Computed values

With TASK, we obtain for an As vacancy near the interface of Al2O3 on As-terminated GaAs(001) (3.6 Å into the GaAs from interface 1, the upper As-terminated (001) face of GaAs against Al2O3, at a site bonded to 4 Ga) (remark: one site in one model; includes a wider rearrangement of the stack; the defect moves or rebonds away from this site; not converged with the cell's size; the same calculation in HSE06 missed its lab check) a transition level above valence band of GaAs (+1/-1) of 0.45 eV.